Simulation summary

crystal  symmetry  case  theory  remark  result
near-interface O vacancy in GeO2/Ge(001)  -  0.6 Å into the amorphous GeO2 from interface 1, total charge +1, reaction: among the atoms of Ge-H-Ge, a step that breaks Ge-H and forms Ge-Ge and O-H  r²SCAN  one path at one site in one model; a more direct path may be much lower; may include a change elsewhere in the stack; more than one step, with one saddle converged; the products have a lower arrangement; not checked against measurements  reverse barrier 0.99 eV
GaAs  -  Mo(Ga), charge +1, 2 unpaired electrons, no free-carrier scattering, 1e20 defects/cm³  HSE06 (partly with r2SCAN force constants) + T-matrix and Boltzmann transport  the same calculation in r2SCAN missed its lab check on dopants that give free carriers; the defect's scattering is probably a little low; leaves out scattering by the defect's spin or reorientation; from a small supercell, whose images affect the defect strongly  mean phonon relaxation rate due to defect scattering at 0.5 THz 0.021 ns⁻¹; mean phonon relaxation rate due to defect scattering at 1 THz 0.41 ns⁻¹; mean phonon relaxation rate due to defect scattering at 1.5 THz 3.0 ns⁻¹; mean phonon relaxation rate due to defect scattering at 2 THz 26 ns⁻¹; mean phonon relaxation rate due to defect scattering at 3 THz 33 ns⁻¹; mean phonon relaxation rate due to defect scattering at 4 THz 6.4 ns⁻¹
non-crystalline In-Zn oxide of metal composition In:Zn = 1:1  -  O atom (neighbours Zn at 2.02 Å (which has 4 O), In at 2.11 Å (6 O), In at 2.14 Å (6 O), In at 2.19 Å (6 O)), defect-free, quenched sample 3, 1 eV broadening, energy scale calibrated to ZnO's measured peak  r2SCAN with half a core hole  not checked against measurements; a learned potential made the glass  oxygen K-shell absorption cross-section σ at the spectrum's only peak 1.19 Mb
silicon-doped rocksalt Al0.67Sc0.33N, dopant site fraction 12.5%, compensating cation-vacancy site fraction 4.17%  -  stress-free, one quasi-random Al24Sc16Si6N48 cell  LDA  not checked against measurements  a lattice parameter 4.161 Å
Rh  Fm-3m  C migration by the interstitial mechanism  PBEsol + harmonic transition-state theory on rescaled r2SCAN geometries and vibrations  the same calculation in r2SCAN missed its lab check on diffusivities  log10 diffusivity (m²/s, T = 100 °C) -31.3; log10 diffusivity (m²/s, T = 400 °C) -20.1; log10 diffusivity (m²/s, T = 800 °C) -14.9; activation energy for diffusion from the Arrhenius slope at 400 °C 1.86 eV; log10 D0 (D0 in m²/s, T = 400 °C) -6.2
glassy Al2SiO5  -  one N2 molecule, at one cell's lowest site, centred 2.48 Å from the nearest atom of the undisturbed glass, closest contact N to O 2.48 Å, at rest  r2SCAN+rVV10  a learned potential made the glass  highest harmonic frequency of the guest (host atoms fixed) 2460 cm⁻¹; 2nd highest harmonic frequency from the guest-only partial Hessian 320 cm⁻¹; 3rd highest harmonic frequency from the guest-only partial Hessian 280 cm⁻¹; harmonic vibrational frequency of the guest's 4th highest mode with the glass atoms frozen 210 cm⁻¹; harmonic vibrational frequency of the guest's 5th highest mode with the glass atoms frozen 180 cm⁻¹; harmonic vibrational frequency of the guest's 6th highest mode with the glass atoms frozen 100 cm⁻¹
a-InGaZnO4 (cooling rate 3 K/ps)  -  In atom (bonded to 5 O; 3.70 Å from the defect) at interstitial H (charge -1; as a hydroxyl; nearest metals Ga at 2.4 Å, In at 2.5 Å, Zn at 2.6 Å, In at 2.6 Å and Ga at 3.5 Å)  r²SCAN  such values missed their lab check, which had only other elements; a learned potential made the glass; metals trap two of the electrons, and in HSE06 such forms are almost never as stable as charge +1; includes a lasting rearrangement of the glass  indium-115 quadrupolar coupling C_Q -216 MHz; asymmetry parameter of the nuclear quadrupole interaction 0.57
pair of neutral H and Sn atoms in vacuum  -  lowest electronic state found, relative to the separate atoms  scalar-relativistic CCSD(T)  not checked against measurements  interaction energy ΔE_int at 0.6 Å 67.10 eV; interaction energy ΔE_int at 0.7 Å 40.95 eV; interaction energy ΔE_int at 0.8 Å 25.53 eV; interaction energy ΔE_int at 0.9 Å 15.50 eV; interaction energy ΔE_int at 1 Å 8.896 eV; interaction energy ΔE_int at 1.1 Å 4.518 eV